Simulation summary

r2SCAN+rVV10 with HSE06 band edges run on P63/mmc Ti(10-11) on P21/c La2SiO5(010), fit 2 (remark: this method failed a lab check: a barrier's change between two metals on one substrate) finished: electron barrier = 1.36 eV, hole barrier = 4.88 eV
r2SCAN+rVV10 with HSE06 band edges run on Im-3m Ta(100) on R-3c Ga2O3(01-12) (remark: this method failed a lab check: a barrier's change between two metals on one substrate) finished: electron barrier = 0.635 eV, hole barrier = 4.00 eV